Q: What does DD-r2SCANH with spin-orbit coupling give for Au2 Cs1 Cu1 S2 (C2/m, monoclinic)?
A: The DD-r²SCANH Eg(min. direct) − Eg(fundamental) is 0.38 eV.